Simulation summary

HSE06 ΔSCF on r2SCAN+rVV10 geometries run on amorphous SiO2 with 4.1 OH per nm², F atom (in F2Si; bonded to Si; one of 2 alike) of reacted SiF2 (inserted into a surface Si-O bond), coverage 0.69 per nm² (remark: not checked against measurements; one small patch, and a learned potential made the glass; the surface is metastable, as it has a lower form; other products may be lower) finished: F 1s binding energy shift relative to F bonded to Si in gas-phase SiF2 = -0.80 eV